First-principles data

The In_Cd-H_i associate in sphalerite-type CdTe (charge 0, C3v symmetry, local vibrational mode: the highest of 3, mainly a stretch of In-H) was studied in DFT (r2SCAN), where its anharmonic fundamental frequency in the independent-mode approximation equals 1549 1/cm, its ν_anh(0→2) equals 3045 1/cm, its anharmonic fundamental frequency with H replaced by D equals 1111 1/cm, its anharmonic isotopic frequency ratio ν_H/νD equals 1.395 and its relative anharmonic correction to the harmonic frequency equals -3.4 %.
Within DFT (r2SCAN), the N_O-H_i associate in Cu2O [Pn-3m] (charge 0, Cs symmetry, local vibrational mode: the highest of 5, mainly a stretch of N-H) (remark: the structure may be metastable in r2SCAN; the neighbours' giving way would lower it by roughly 2%) is found to have an anharmonic fundamental frequency in the independent-mode approximation of 2734 1/cm, a ν_anh(0→2) of 5193 1/cm, an anharmonic fundamental frequency with H replaced by D of 2048 1/cm, an anharmonic isotopic frequency ratio ν_H/νD of 1.335 and a relative anharmonic correction to the harmonic frequency of -8.3 %.
The Si_Ga-H_i associate in zinc-blende GaP [F-43m] (charge 0, C3v symmetry, local vibrational mode: the highest of 4, mainly a stretch of Si-H) was studied in DFT (r2SCAN) (remark: the neighbours' giving way would lower it by roughly 2%), where its anharmonic fundamental frequency in the independent-mode approximation equals 1744 1/cm, its ν_anh(0→2) equals 3407 1/cm, its anharmonic fundamental frequency with H replaced by D equals 1266 1/cm, its anharmonic isotopic frequency ratio ν_H/νD equals 1.377 and its relative anharmonic correction to the harmonic frequency equals -4.6 %.